{"formula": "monoclinic Cd3Sn2ZnO6", "sg": "#5", "xc": "LDA", "electron band mass [m_0]": 1.11}
{"formula": "cubic ZrRhAs", "sg": "#216", "xc": "HLE17", "remark": "doubtful", "electron band mass [m_0]": 2.61}
{"formula": "BaSr3Bi2O", "sg": "Immm", "xc": "PBEsol+D3", "electron band mass [m_0]": 0.17}
{"formula": "monoclinic KTlIn2Cl4", "sg": "#10", "xc": "LDA", "remark": "doubtful", "electron band mass [m_0]": 0.37}